Simulation summary

Compound & System & Functional & Remark & Result \\
\hline
calcium and vanadium co-doped AlN, rocksalt phase, at 25% and 12.5% of the cation sites, respectively & stress-free, Al$_{30}$Ca$_{12}$V$_6$N$_{48}$ SQS supercell, one configuration & r²SCAN+rVV10 & - & average Bader charge of Al 2.50 e; average Bader charge of V 1.97 e; average Bader charge of Ca 1.42 e; average Bader charge of N -2.16 e \\
zb-Al$_{0.75}$Sc$_{0.25}$N with 18.8% of the cations replaced by Be and 6.25% of the N sites left vacant for charge compensation & stress-free, Al$_{27}$Sc$_{12}$Be$_9$N$_{45}$ SQS supercell, one configuration & r²SCAN+rVV10 & - & average Bader charge of Al 2.48 e; average Bader charge of Sc 1.84 e; average Bader charge of Be 1.71 e; average Bader charge of N -2.32 e \\
wz-AlN:Mg,Ti with 8.33% Mg and 8.33% Ti as percentages of all cation sites & (0001) film, -3% epitaxial strain, one Al$_{40}$Mg$_4$Ti$_4$N$_{48}$ SQS supercell & r²SCAN+rVV10 & - & average Bader charge of Al 2.50 e; average Bader charge of Mg 1.69 e; average Bader charge of Ti 2.03 e; average Bader charge of N -2.40 e \\
wurtzite Al0.67Sc0.33N with Zn on 2.08% of the cation sites and O on 2.08% of the anion sites & stress-free, one quasi-random Al31Sc16ZnN47O cell & r²SCAN+rVV10 & - & average Bader charge of Al 2.49 e; average Bader charge of Sc 1.89 e; average Bader charge of Zn 1.06 e; average Bader charge of N -2.28 e; average Bader charge of O -1.51 e \\
wz-AlN:Mg,Hf with 25% Mg and 25% Hf as percentages of all cation sites & stress-free, Al$_{24}$Mg$_{12}$Hf$_{12}$N$_{48}$ SQS supercell, one configuration & r²SCAN+rVV10 & - & average Bader charge of Al 2.49 e; average Bader charge of Mg 1.70 e; average Bader charge of Hf 2.32 e; average Bader charge of N -2.25 e \\
t-HfO$_2$ (space group P42/nmc) with 6.25% Al on cation sites, 1.56% compensating V_O and 3.12% uncompensated V_O, each per O site & stress-free, Hf$_{30}$Al$_2$O$_{61}$ SQS supercell, one configuration & r²SCAN+rVV10 & the tetragonal cell is distorted, and is tetragonal only on average & average Bader charge of Al 2.58 e; average Bader charge of Hf 2.65 e; average Bader charge of O -1.39 e \\
planar-constrained hexagonal h-AlN with 8.33% of the cations replaced by Gd & -3% biaxial strain relative to the wurtzite phase's (0001) plane, one Al$_{44}$Gd$_4$N$_{48}$ SQS cell & r²SCAN+rVV10 & - & average Bader charge of Al 2.50 e; average Bader charge of Gd 1.85 e; average Bader charge of N -2.44 e \\
monoclinic (P21/c) Hf0.5Zr0.5O2 with Al on 12.5% of the cation sites and compensating vacancies on 3.12% of the O sites & stress-free, one quasi-random Hf14Zr14Al4O62 cell & r²SCAN+rVV10 & - & average Bader charge of Al 2.60 e; average Bader charge of Hf 2.71 e; average Bader charge of Zr 2.67 e; average Bader charge of O -1.38 e \\